Q: What does HISS give for the •Ga≡N3 defect near the interface of SiO2 on polar-face Al0.25Ga0.75N (0.6 Å into the Al0.25Ga0.75N from interface 1, the metal face, (0001), of Al0.25Ga0.75N against SiO2, total charge 0, reaction: Ga• + H2 → Ga-H + H) (remark: one path at one site in one model; the H2 is bound to the site; the released atom ends up bonded, not free; not checked against measurements)?
A: The forward reaction barrier is 1.11 eV, the reverse barrier is 1.05 eV and the reaction energy is 0.06 eV.

Q: What does RPBE give for a Si dangling bond back-bonded to two O atoms and one Si atom near the SiO2/Si0.75Ge0.25(110) interface (Si0.75Ge0.25 strained to Si) (1.4 Å into the amorphous SiO2 from interface 1, total charge 0, reaction: Si-H + HF → Si-F + H2) (remark: one path at one site in one model; not checked against measurements)?
A: The forward reaction barrier is 1.48 eV.

Q: What does r2SCAN meta-GGA give for regular O site near the interface between amorphous InGa3Zn2O8 and amorphous Al2O3 on top of it (1.6 Å into the amorphous InGa3Zn2O8 from interface 2, total charge +1, reaction: O-H → H on another O, sought towards the channel's middle) (remark: one path at one site in one model; not checked against measurements)?
A: The forward reaction barrier is 0.59 eV.

Task: estimate the HISS result for near-interface oxygen vacancy in a-HfO2/a-SiO2 (1.5 Å into the amorphous SiO2 from interface 1, total charge +1, reaction: H in the O vacancy → the vacancy + H on a nearby anion) (remark: one path at one site in one model; may include a change elsewhere in the stack; not checked against measurements).
Answer: forward reaction barrier 2.74 eV, reverse barrier 0.52 eV and reaction energy 2.22 eV

Q: What does r2SCAN meta-GGA give for an O vacancy near the interface of amorphous SiO2 on amorphous InGaZnO4 (3.1 Å into the amorphous InGaZnO4 from interface 2, total charge +2, reaction: H in the O vacancy + H on a nearby anion → the vacancy + H2) (remark: one path at one site in one model; the H2 is bound to the site; the reactants have a lower arrangement; not checked against measurements)?
A: The forward reaction barrier is 0.95 eV.

Task: estimate the r2SCAN+rVV10 result for an undercoordinated Si atom with three O neighbours near the interface of 4H-SiC/SiO2 on the polar faces of the 4H-SiC (4.6 Å into the amorphous SiO2 from interface 1, the Si face, (0001), of 4H-SiC against SiO2, total charge 0, reaction: Si-H + H′2 → Si-H′ + HH′) (remark: one path at one site in one model; the same calculation in HSE06 missed its lab check).
Answer: forward reaction barrier 2.81 eV, reverse barrier 2.77 eV and reaction energy 0.04 eV

Q: What does HSE06 hybrid DFT give for regular zinc-oxygen bond near the interface of amorphous HfO2 on amorphous InGaZnO4 (0.4 Å into the amorphous HfO2 from interface 1, total charge 0, reaction: Zn-O + H2O → Zn-OH + H-O) (remark: one path at one site in one model; not checked against measurements)?
A: The forward reaction barrier is 1.42 eV, the reverse barrier is 1.65 eV and the reaction energy is -0.23 eV.

Q: What does HSE06 hybrid DFT give for an As dangling bond (backed by two Ga) near the interface of Al2O3 on As-terminated GaAs(001) (0.7 Å into the GaAs from interface 1, the upper As-terminated (001) face of GaAs against Al2O3, total charge 0, reaction: As-H → bare As + H in a nearby bond) (remark: one path at one site in one model; the bonds that change differ from those named; not checked against measurements)?
A: The forward reaction barrier is 1.66 eV, the reverse barrier is 0.60 eV and the reaction energy is 1.06 eV.

Q: What does r2SCAN meta-GGA give for near-interface oxygen vacancy in a-ZrO2/a-SiO2 (0.8 Å into the amorphous SiO2 from interface 1, total charge +1, reaction: H in the O vacancy → the vacancy + H on a nearby anion) (remark: one path at one site in one model; not checked against measurements)?
A: The forward reaction barrier is 1.10 eV, the reverse barrier is 1.65 eV and the reaction energy is -0.54 eV.

Q: What does HSE06 hybrid DFT give for an N dangling bond (backed by three Ga) near the interface of Si3N4 on the polar faces of GaN (0.8 Å into the GaN from interface 2, the N face, (000-1), of GaN against Si3N4, total charge 0, reaction: N• + H2 → N-H + H) (remark: one path at one site in one model; the released atom ends up bonded, not free; the reactants have a lower arrangement; not checked against measurements)?
A: The forward reaction barrier is 0.07 eV.

Q: What does r2SCAN meta-GGA give for near-interface N vacancy in Al2O3/GaN(0001) (4.1 Å into the GaN from interface 1, the Ga face, (0001), of GaN against Al2O3, total charge +2, reaction: H in the N vacancy → the vacancy + H on a nearby anion) (remark: one path at one site in one model; not checked against measurements)?
A: The forward reaction barrier is 2.27 eV.

Task: estimate the HISS result for AsGaIn≡As• near Al2O3 on As-terminated In0.5Ga0.5As(001) (1.4 Å into the In0.5Ga0.5As from interface 2, the lower As-terminated (001) face of In0.5Ga0.5As against Al2O3, total charge 0, reaction: among the atoms of As• + HF, a step that breaks As-H and forms As-H) (remark: one path at one site in one model; a more direct path may be much lower; the dangling bond's spin starts on another atom; more than one step, with one saddle converged; not checked against measurements).
Answer: forward reaction barrier 2.48 eV

Q: What does RPBE give for V_O near the interface of an amorphous Al2O3 layer on bixbyite In2O3(001) (0.1 Å into the bixbyite In2O3 from interface 2, total charge 0, reaction: the O vacancy + H2 → 2 H on its cations) (remark: one path at one site in one model; may include a change elsewhere in the stack; more than one step, with one saddle converged; not checked against measurements)?
A: The forward reaction barrier is 0.65 eV and the reverse barrier is 1.37 eV.

Q: What does HISS give for a Si dangling bond (backed by three Si, a model of the Pb1 centre) near the interface of Si4O5N2/Si(001) (1.0 Å into the Si from interface 2, total charge +1, reaction: Si-H + H in a bond of the channel → bare Si + H2) (remark: one path at one site in one model; the H2 is bound to the site; the reactants have a lower arrangement; the same calculation in HSE06 missed its lab check)?
A: The forward reaction barrier is 0.74 eV and the reaction energy is 0.17 eV.

Task: estimate the r2SCAN meta-GGA result for near-interface N vacancy in SiO2/GaN(1-100) (3.3 Å into the GaN from interface 1, total charge +2, reaction: H in the N vacancy → the vacancy + H on a nearby anion) (remark: one path at one site in one model; not checked against measurements).
Answer: forward reaction barrier 1.99 eV, reverse barrier 1.11 eV and reaction energy 0.88 eV

Q: What does r2SCAN meta-GGA give for an O vacancy near the interface of amorphous Al2O3 on amorphous In3GaZn2O8 (0.4 Å into the amorphous Al2O3 from interface 1, total charge +1, reaction: H in the O vacancy → the vacancy + H on a nearby anion) (remark: one path at one site in one model; not checked against measurements)?
A: The forward reaction barrier is 2.08 eV, the reverse barrier is 0.90 eV and the reaction energy is 1.18 eV.

Task: estimate the HSE06 hybrid DFT result for a Si dangling bond (backed by two Si and one O) near the interface of SiO2 on Si(001) under 1.5% biaxial tension (0.7 Å into the Si from interface 2, total charge 0, reaction: Si• + H2 → Si-H + H) (remark: one path at one site in one model; the released atom ends up bonded, not free; this method missed its lab check).
Answer: forward reaction barrier 0.52 eV

Task: estimate the r2SCAN meta-GGA result for a Ge dangling bond (backed by two Ge and one O) near the interface of GeO2 on Ge(001) (0.9 Å into the Ge from interface 1, total charge +1, reaction: Ge-H → bare Ge + H in a nearby bond) (remark: one path at one site in one model; more than one step, with one saddle converged; a carrier stays in the bands, so the reacting atoms have another charge; not checked against measurements).
Answer: forward reaction barrier 1.80 eV and reverse barrier 0.56 eV

Q: What does r2SCAN+rVV10 give for a threefold-coordinated Ge with two Si and one Ge neighbours and an unpaired dangling bond, near SiO2 on relaxed Si0.5Ge0.5(001) (0.9 Å into the Si0.5Ge0.5 from interface 1, total charge 0, reaction: Ge• + H2 → Ge-H + H) (remark: one path at one site in one model; the released atom ends up bonded, not free; the same calculation in HSE06 missed its lab check)?
A: The forward reaction barrier is 1.36 eV, the reverse barrier is 1.17 eV and the reaction energy is 0.18 eV.

Q: What does HISS give for near-interface oxygen vacancy in a-HfO2/a-In3GaZn2O8 (1.2 Å into the amorphous HfO2 from interface 2, total charge +1, reaction: H in the O vacancy → the vacancy + H on a nearby anion) (remark: one path at one site in one model; not checked against measurements)?
A: The forward reaction barrier is 1.97 eV.

Q: What does r2SCAN meta-GGA give for near-interface oxygen vacancy in a-HfO2/a-Al2O3 (0.9 Å into the amorphous Al2O3 from interface 1, total charge 0, reaction: the O vacancy + H2 → 2 H on its cations) (remark: one path at one site in one model; not checked against measurements)?
A: The forward reaction barrier is 0.15 eV.

Task: estimate the r2SCAN meta-GGA result for an O vacancy near the interface of amorphous Al2O3 on amorphous InGaZnO4 (6.6 Å into the amorphous InGaZnO4 from interface 2, total charge +1, reaction: H in the O vacancy → the vacancy + H on a nearby anion) (remark: one path at one site in one model; not checked against measurements).
Answer: forward reaction barrier 1.54 eV, reverse barrier 1.35 eV and reaction energy 0.19 eV

Task: estimate the r2SCAN+rVV10 result for near-interface oxygen vacancy in a-Al2O3/a-SiO2 (0.6 Å into the amorphous Al2O3 from interface 1, total charge 0, reaction: the O vacancy + H2 → 2 H on its cations) (remark: one path at one site in one model; not checked against measurements).
Answer: forward reaction barrier 0.67 eV, reverse barrier 1.81 eV and reaction energy -1.14 eV

Task: estimate the r2SCAN+rVV10 result for a regular In-O bond near the interface of amorphous HfO2 on amorphous InGaZn4O7 (0.7 Å into the amorphous InGaZn4O7 from interface 2, total charge 0, reaction: among the atoms of In-O + H2O, a step that breaks Zn-O, O-Hf, Hf-O, Hf-O and O-H and forms In-O, Zn-O, Hf-O and O-H) (remark: one path at one site in one model; a more direct path may be much lower; not checked against measurements).
Answer: forward reaction barrier 0.47 eV and reverse barrier 0.45 eV

Task: estimate the HSE06 hybrid DFT result for a near-interface Si dangling bond backed by three Si, Si2N2O on Si(001) (1.0 Å into the Si from interface 2, total charge 0, reaction: Si-H → bare Si + H on a nearby anion) (remark: one path at one site in one model; this method missed its lab check).
Answer: forward reaction barrier 2.60 eV, reverse barrier 1.30 eV and reaction energy 1.30 eV

Q: What does RPBE give for Si dangling-bond defect backed by Ge, O and Si, one each, near the interface of HfO2/SiO2 on Si0.5Ge0.5(001) strained to Si (0.7 Å into the Si0.5Ge0.5 from interface 1, the upper (001) face of Si0.5Ge0.5 against SiO2, total charge 0, reaction: Si• + HF → Si-F + H) (remark: one path at one site in one model; the released atom ends up bonded, not free; not checked against measurements)?
A: The forward reaction barrier is 0.87 eV.

Q: What does HSE06 hybrid DFT give for an N vacancy near the interface of Si3N4 on the polar faces of Al0.25Ga0.75N (1.4 Å into the Al0.25Ga0.75N from interface 1, the metal face, (0001), of Al0.25Ga0.75N against Si3N4, total charge +2, reaction: H in the N vacancy → the vacancy + H on a nearby anion) (remark: one path at one site in one model; not checked against measurements)?
A: The forward reaction barrier is 2.33 eV.

Q: What does r2SCAN meta-GGA give for a Si DB (back bonds: 2 Ge, 1 O) near the HfO2/SiO2/Si0.75Ge0.25(001) interface (Si0.75Ge0.25 pseudomorphic to Si) (0.4 Å into the Si0.75Ge0.25 from interface 4, the lower (001) face of Si0.75Ge0.25 against SiO2, total charge 0, reaction: Si-H + HF → Si-F + H2) (remark: one path at one site in one model; not checked against measurements)?
A: The forward reaction barrier is 1.93 eV.

Q: What does HSE06 hybrid DFT give for an N dangling bond (backed by two Si) near the interface of Si3N4 on Si(001) (0.0 Å into the Si from interface 2, total charge +1, reaction: among the atoms of N-H + H in a bond of the channel, a step that breaks Si-H and Si-H and forms Si-Si and N-H) (remark: one path at one site in one model; a more direct path may be much lower; the reactants have a lower arrangement; this method missed its lab check)?
A: The forward reaction barrier is 0.53 eV.

Q: What does HISS give for near-interface oxygen vacancy in a-HfO2/a-In2O3 (2.6 Å into the amorphous In2O3 from interface 2, total charge +1, reaction: H in the O vacancy → the vacancy + H on a nearby anion) (remark: one path at one site in one model; may include a change elsewhere in the stack; not checked against measurements)?
A: The forward reaction barrier is 1.69 eV.

Q: What does HISS give for near-interface oxygen vacancy in a-ZrO2/a-Al2O3 (0.1 Å into the amorphous Al2O3 from interface 1, total charge +1, reaction: H in the O vacancy → the vacancy + H on a nearby anion) (remark: one path at one site in one model; an end point may not be fully relaxed; the reactants have a lower arrangement; not checked against measurements)?
A: The forward reaction barrier is 2.33 eV and the reaction energy is 1.55 eV.

Q: What does HSE06 hybrid DFT give for Si dangling bond with two Si and one O back bonds near the interface of Si(001) with a HfO2/SiO2 stack (0.6 Å into the Si from interface 1, the upper (001) face of Si against SiO2, total charge 0, reaction: Si-H + HCl → Si-Cl + H2) (remark: one path at one site in one model; not checked against measurements)?
A: The forward reaction barrier is 2.59 eV.